DFT results

When the (001) surface of Hf6CuZn5 [Immm] (6.9 Å film) is calculated with HSE06 hybrid DFT, the electronic density of states near the Fermi level (within about 0.2 eV) is 0.586 states/eV per atom.
We ran vdW-DF2 on InCuAg4 [P3m1] and found that its electronic density of states near the Fermi level (within about 0.2 eV) is 0.250 states/eV per atom.
We ran HSEsol on AlMoHf6 (100) [I4/mmm] (9.0 Å film) and found that its electronic density of states near the Fermi level (within about 0.2 eV) is 0.723 states/eV per atom.
We ran r2SCAN+SOC on Zn4RuSc2 (100) [P4/nmm] (10.0 Å film) and found that its electronic density of states near the Fermi level (within about 0.2 eV) is 0.324 states/eV per atom.
When RhIrMnHf (110) [F-43m] (4.4 Å film) is calculated with HSE06 hybrid DFT, the electronic density of states near the Fermi level (within about 0.2 eV) is 0.336 states/eV per atom, the spin polarization near the Fermi level is 12.78 % and the maximum local spin moment is 4.354 μ_B.
When Mo2W3Nb [P4/mmm] is calculated with rev-vdW-DF2, the electronic density of states near the Fermi level (within about 0.2 eV) is 0.484 states/eV per atom.
We ran GGA-PBEsol on the (110) surface of CoPt2 [I4/mmm] (9.6 Å film) and found that its electronic density of states near the Fermi level (within about 0.2 eV) is 1.143 states/eV per atom, its spin polarization near the Fermi level is -49.32 % and its maximum local spin moment is 2.054 μ_B.
We ran GGA-PBEsol on the (010) surface of NbW3Mo6 [P21/m] (4.4 Å film) and found that its electronic density of states near the Fermi level (within about 0.2 eV) is 1.074 states/eV per atom.
When PdMgSr (100) [Pnma] (7.5 Å film) is calculated with r2SCAN+D3(BJ)-ATM, the electronic density of states near the Fermi level (within about 0.2 eV) is 0.410 states/eV per atom.
When Co2Ge (001) [P4/nmm] (17.5 Å film) is calculated with rev-vdW-DF2, the electronic density of states near the Fermi level (within about 0.2 eV) is 1.176 states/eV per atom, the spin polarization near the Fermi level is -66.17 % and the maximum local spin moment is 1.223 μ_B.
When Zn2Sr (10-11) [P6/mmm] (14.2 Å film) is calculated with MVS, the electronic density of states near the Fermi level (within about 0.2 eV) is 0.806 states/eV per atom.
We ran vdW-DF-cx on a (100) film of Mn3Ga2Al2 (about 8 Å thick (on the ordered crystal's own axes), with Tl for the outermost Al) and found that its electronic density of states near the Fermi level (within about 0.2 eV) is 0.695 states/eV per atom, its spin polarization near the Fermi level is -22.37 % and its maximum local spin moment is 3.151 μ_B.
We ran HSE06 hybrid DFT on a thin film exposing the (110) face of Zr3Te (about 10 Å thick, with S for the outermost Te) and found that its electronic density of states near the Fermi level (within about 0.2 eV) is 0.761 states/eV per atom.
We ran r2SCAN meta-GGA on a (001) film of Ag4Cu5 (about 12 Å thick ({531} on the underlying cubic axes), with Pt for the outermost Ag) and found that its electronic density of states near the Fermi level (within about 0.2 eV) is 0.309 states/eV per atom.
When Zr4Mg3 (0001) [P6_3/m] (5.0 Å film) is calculated with rev-vdW-DF2, the electronic density of states near the Fermi level (within about 0.2 eV) is 1.216 states/eV per atom.
We ran r2SCAN meta-GGA on W3Ti [Fm-3m] and found that its electronic density of states near the Fermi level (within about 0.2 eV) is 0.776 states/eV per atom and its average electron speed at the Fermi level is 5.868 10⁵ m/s.